Task: estimate the r²SCAN on r²SCAN+rVV10 geometries result for the reaction W-O + HCl → W-Cl + H-O of one molecule with one W-O bond in amorphous WO3 (at one 1.93 Å bond picked as typical, with the attacked W bonded to 6 O, and the leaving O to 2 W at an angle of 109° to the bond) (remark: barely checked against measurements; a learned potential made the glass; its cells are open ones, with large voids; probably about 0.2 eV too low, to judge by coupled cluster on molecules; the search is unsure in glasses with a metal; the attacked bond doesn't fully break).
Answer: barrier height ΔE‡ relative to the infinitely separated molecule and glass 0.81 eV and energy barrier relative to the most stable pre-reaction complex at the bond 1.04 eV

Q: What does r²SCAN-D4/SMD//B3LYP-D4 give for NH$_{2}$O⁻-induced Si–Si bond breaking in water at a SiH$_{2}$-Si edge position of the H-passivated Si10 cage mimicking Si(100) (3 added explicit waters, c(etchant) = 1 mol/L, along the associative path) (remark: this method missed its lab check; the change with temperature is unreliable)?
A: The log10(k$_{Eyring}$/s⁻¹) per bond at 80 °C with 1 mol/L etchant is 3.5.

Q: What does harmonic transition-state theory on rev-vdW-DF2 give for the reaction CH* → C* + H* on Co/Si-terminated CoSi(100) precovered with 15.4 Si per nm² (1.17 nm² cell) (remark: this method missed its lab check on clean surfaces' barriers)?
A: The log10 of the rate constant of the forward reaction in s⁻¹ at 200 °C is -7.5, the log10 of the rate constant of the forward reaction in s⁻¹ at 300 °C is -3.8 and the log10 of the rate constant of the forward reaction in s⁻¹ at 400 °C is -1.2.

Q: What does RPBE//r²SCAN+rVV10 give for the removal of one surface atom as CCl4(g) on initially bare 4H-SiC(11-20) after adsorption of 14.9 Cl per nm² (1.07 nm² slab cell) (remark: not checked against measurements; a rebuilt layer, which a real surface needn't reach; an upper bound)?
A: The E$_{rem}$, lowest value among the sites found, any ligands sourced from the surface is 5.25 eV.

Task: estimate the r²SCAN result for an additional Ag atom in porous low-k organosilicate (SiCOH) containing two CH3 groups for every three Si (charge state q = +2, lowest-energy site per supercell, averaged over supercells) (remark: this method missed its lab check; the glass is a bond-switching model).
Answer: distance from Ag to its nearest neighbor 2.20 Å

Q: What does LAK on r²SCAN geometries give for a Ga atom (bonded to 4 O; 3.38 Å from the defect) at interstitial H (charge +1; as a hydroxyl; nearest metals Ga at 2.4 Å, Zn at 2.7 Å, Ga at 2.8 Å, Zn at 2.8 Å and Ga at 3.4 Å) in a-GaZnO (Ga:Zn = 1:1) (remark: such values missed their lab check; a learned potential made the glass)?
A: The ⁷¹Ga quadrupolar coupling constant C_Q is 21.3 MHz.

Q: What does LAK on r²SCAN geometries give for an O atom (bonded to 1 In and 2 Ga at 1.86 to 2.13 Å) in a-InGaO (In:Ga = 1:5) (pristine structure from quench run 3) (remark: such values missed their lab check; a learned potential made the glass)?
A: The nuclear quadrupole coupling constant C_Q of ¹⁷O is 5.40 MHz.

Q: What does r²SCAN with a full core hole give for an O atom (neighbours Zn at 1.86 Å (which has 3 O), Ga at 1.93 Å (4 O), Ga at 1.98 Å (5 O); 3.73 Å from the defect) at an O vacancy (charge +2; the missing O was bonded to 2 In and 1 Zn; nearest metals In at 2.5 Å, Zn at 2.6 Å, In at 2.7 Å, Ga at 3.3 Å and Ga at 3.6 Å) in amorphous InGaZnO$_{4}$ with a low mass density of 4.75 g cm⁻³ (remark: such values missed their lab check; a learned potential made the glass; the structure isn't a minimum in HSE06; includes a lasting rearrangement of the glass)?
A: The ΔE$_{onset}$ (O K-edge XAS, relative to the same atom without the defect) is 0.76 eV and the O K-edge XANES centroid shift (same atom, with defect minus without) is 0.07 eV.

Q: What does r²SCAN-D4//rev-vdW-DF2 give for solid Al(C5H15N2Si)3 (C5H15N2Si has SMILES CN(C)[N-][Si](C)(C)C) (molecular crystal, sp. gr. P-1, Z(primitive) = 4, assumed isotypic with the In analogue) (remark: the same calculation in rev-vdW-DF2 missed its lab check on differences between like compounds)?
A: The sublimation energy at 0 K without ZPE is 114.7 kJ/mol, the subl. enthalpy (298 K, ΔE$_{static}$ − 2RT approximation) is 109.8 kJ/mol and the D4 vdW part of the vibrationless sublimation energy is 83.3 kJ/mol.

Q: What does PBE0-D3(BJ)//ωB97X-D3(BJ) give for the gas-phase ion-pair formation e⁻ + P(SMe)3 → P(SMe)2⁺ + SMe⁻ + e⁻ (remark: not checked against measurements)?
A: The thermodynamic threshold (T = 0 K) is 7.66 eV.

Q: What does DD-PBE0 on HSE06 geometries give for substitutional Mn on the Si site (MnSi) in Si$_{2}$N$_{2}$O (space group Cmc2$_{1}$) (defect charge 0, electron spin 3/2, point symmetry ~C1)?
A: The spin population summed over all Mn atoms is 2.91 electrons, the spin population summed over all N atoms is -0.06 electrons, the spin population summed over all O atoms is 0.09 electrons and the spin population summed over all Si atoms is 0.06 electrons.

Q: What does transition-state theory with Eckart tunneling on PBE0-D3(BJ)//ωB97X-D3(BJ) give for HfI$_{4}$ + SiH(CH$_{3}$)$_{3}$ → HfHI$_{3}$ + SiI(CH$_{3}$)$_{3}$ (gas-phase ligand exchange) (remark: not checked against measurements)?
A: The log10(k$_{∞}$/cm³ molecule⁻¹ s⁻¹) at 100 °C is -26.4, the log10(k$_{∞}$/cm³ molecule⁻¹ s⁻¹) at 200 °C is -24.0, the log10(k$_{∞}$/cm³ molecule⁻¹ s⁻¹) at 300 °C is -22.4 and the log10(k$_{∞}$/cm³ molecule⁻¹ s⁻¹) at 400 °C is -21.2.

Q: What does r²SCAN give for substitutional Mo on the Ru site (MoRu) in RuSi (space group Pm-3m) (remark: not checked against measurements; may not be converged with the cell's size)?
A: The Mo impurity formation energy, referenced to bulk Mo and bulk Ru is 0.77 eV.

Task: estimate the HSE result for substitutional S neighboring substitutional Si (SGe–SiGe) in Ge (at the measured lattice, charge +1, spin 1/2, about Cs symmetry, nucleus: Si with 1 S at 2.26 Å and 3 Ge at 2.39 to 2.43 Å, part of the defect, 4.2 Å from the atom with the most spin) (remark: the isotropic part lacks core polarization).
Answer: ²⁹Si isotropic hf coupling (A$_{xx}$ + A$_{yy}$ + A$_{zz}$)/3 -0.05 MHz and b(²⁹Si) (A∥ = a + 2b) -1.08 MHz

Q: What does harmonic transition-state theory on optB88-vdW//rev-vdW-DF2 give for the reaction Co(Me-amd)2* → Co(Me-amd)* + Me-amd* on Si-terminated CoSi2(111) precovered with 5.4 CH3 per nm² (1.49 nm² cell, Me-amd: N,N'-dimethylacetamidinate) (remark: the same calculation in rev-vdW-DF2 missed its lab check on clean surfaces' barriers; the barrier may be far too high, as the path may not begin at the reactant's lowest pose; the surface itself rearranges; the barrier may be far too high, as the top wasn't joined to the reactant; no saddle, as the path falls straight to the products; may be too fast, as any rise to the separated fragments isn't counted)?
A: The log10 of the reactive sticking probability at 300 °C, assuming no blocking by the layer is 0.0.

Task: estimate the HSE result for substitutional F on the N site neighboring substitutional Li on the Ga site (FN–LiGa) in GaN (charge +1, spin 1/2, about Cs symmetry, nucleus: Ga with 4 N at 1.94 to 1.95 Å, 4.39 Å from the atom with the most spin, mean of 2 alike).
Answer: nuclear quadrupole coupling constant (NQCC) of gallium-69 2.86 MHz, quadrupole asymmetry parameter 0.15, Voronoi spin population of the atom 0.001 electrons and integrated d spin density inside the atomic PAW sphere 0.001 electrons

Q: What does ωB97M-V//ωB97X-D3(BJ) give for the reactant complex of the gas-phase abstraction Ru(EtCp)(dmpd) + F → Ru(CH3C(CH2)CHC(CH2)CH2)(EtCp) + HF (doublet; dmpd: 2,4-dimethylpentadienyl) (remark: not checked against measurements)?
A: The relative enthalpy at 298 K (vs. separated reactants) is -234.3 kJ/mol.

Q: What does HSE give for substitutional Y on the Ge site (YGe) in alpha-quartz GeO$_{2}$ (M$_{tot}$ = 1 μ_B at q = 0, M$_{tot}$ = 0 μ_B at q = -1) (remark: the same atoms are lower as another defect; one vibration describes it poorly; such values missed their lab check)?
A: The electron–phonon coupling strength (Huang–Rhys factor) in charge state 0, from the geometry of charge state -1 is 52, the effective mode energy in charge state 0, one-dimensional 0/-1 configuration coordinate is 16 meV, the electron–phonon coupling strength (Huang–Rhys factor) in charge state -1, from the geometry of charge state 0 is 88, the effective mode energy in charge state -1, one-dimensional 0/-1 configuration coordinate is 20 meV and the emission linewidth at 0 K for electron capture by the 0 charge state is 0.47 eV.

Task: estimate the HISS result for substitutional Mg on the Si site neighboring H at an interstitial site (Mg$_{Si}$–H$_{i}$) in β-Si$_{3}$N$_{4}$ (net spin moment: 1 μB for charge 0, 0 μB for charge -1, metastable defect configuration for charge -1) (remark: such barriers missed their lab check, and real ones can be far lower).
Answer: Marcus-theory energy barrier to hole capture, initial charge -1 0.03 eV

Task: estimate the r²SCAN+rVV10 result for polar orthorhombic (Pca21) HfO2 with Ba on 6.25% of the cation sites and Ta on 12.5% of the cation sites (stress-free, one quasi-random Hf26Ta4Ba2O64 cell, uniform polarization reversal through the tetragonal structure) (remark: the tetragonal structure is no minimum here, so the path may pass by others).
Answer: V‡ per cation site 34.16 Å3 and calculated energy band gap (at the transition state) 3.76 eV

Task: estimate the rev-vdW-DF2//r²SCAN+rVV10 result for the reaction Sb(CH3)3(g) → Sb(CH3)2* + CH3* (dissociative adsorption; Sb(CH3)2 goes to the P atom and CH3 to the In atom) at two bonded surface atoms (bare In and bare P) on clean InP(111)A-2×2 (1.80 nm² cell) (remark: not checked against measurements).
Answer: adsorption energy of the reactant before it reacts (negative values mean binding) -0.61 eV, reaction energy with the separated reactants as the zero of energy, to the product 0.03 eV and best-site reaction energy, separated reactants to product (best of the sites found) -0.56 eV

Task: estimate the r²SCAN+rVV10 result for an F atom (bonded to C; one of 6 alike) of intact adsorbed hexafluoroacetylacetone (enol) on (0001) face of wurtzite-structure ZnO after hydroxylation, carrying 5.6 OH bridges per nm² (adsorbed at an areal density of 0.92/nm²) (remark: the slab has an unscreened polarization field; a bond of the surface opens).
Answer: d_F-C 1.35 Å and height h above the top non-H atom of the adsorbate-free slab 1.7 Å

Task: estimate the HSE result for substitutional O on the N site neighboring substitutional Y on the Al site (ON–YAl) in AlN (defect charge 0, electron spin 1/2, point symmetry ~C1) (remark: this charge is never the stable one).
Answer: spin population summed over all Al atoms 0.42 electrons, spin population summed over all N atoms 0.26 electrons, spin population summed over all O atoms 0.08 electrons and spin population summed over all Y atoms 0.23 electrons

Q: What does r²SCAN+rVV10 + harmonic transition-state theory on rescaled r²SCAN geometries and vibrations give for migration of the Cl interstitial in MoP (space group P-6m2) (kick-out path with Cl replacing lattice P, fastest axis [001], Cl$_{2}$ pressure of 1 bar, dilute limit, compound formation neglected) (remark: not checked against measurements; the small cell strains the saddle, raising its energy; one saddle of the network is mostly a move of host atoms, with an assumed prefactor; reaching this path from the most stable site may cost more)?
A: The log10 permeability in atoms/(m·s) at 100 °C is -104.5, the log10 permeability in atoms/(m·s) at 400 °C is -49.9 and the log10 permeability in atoms/(m·s) at 800 °C is -24.5.